Calculated properties

MnAu2Sn3 (C2221) by r²SCAN → maximum atomic magnetic moment μ_max 4.32 μB, spontaneous magnetization 0.38 T, magnitude of the spin polarization at the Fermi level 7 %, energy change from FM to the most stable non-FM ordering 5 meV per magnetic atom
Li2GeIrO6 (P2221) by HSE → theoretical min. direct gap 1.90 eV
FeLiN (Pmn2₁) by DFT-LDA → G-modulus 81 GPa, Young's modulus 198 GPa
GeMo₂N₄ (Cmc2₁) by r²SCAN → net spin moment 0.00 Bohr magnetons per atom
MoNbCo₂S₆ (P3̄m1) by r²SCAN+rVV10 → theoretical band gap Eg 0.00 eV
Mn3MoO6 (R3) by r²SCAN+U → cell volume per atom 11.4 Å³/atom
TcGaO₄ (I4₁md), (100) slab by r²SCAN → surface energy σ 0.88 J/m²
SiSe₂ (Cmce) by r²SCAN+rVV10 → theoretical density 3.93 g/cm^3, cohesion energy 3.91 eV/atom [experiment: SiSe2 (Ibam): density 3.65 g/cm³; SiSe2 (phase not stated): cohesive energy 3.61 eV per atom (heats of formation)]
Sn₄Ni₃ (C2/m), (001) slab, ISPIN = 1 by r²SCAN → surface energy σ 0.98 J/m²
AlInAg₂O₄ (Pbcm) by r²SCAN → net spin moment 0.00 Bohr magnetons per atom
MgCaBa₂Si₂ (Pmc2₁) by r²SCAN → theoretical density 3.59 g/cm^3, cohesion energy 3.34 eV/atom
TiNbAs2 (P21/m) by r²SCAN → G-modulus 70 GPa, Young's modulus 179 GPa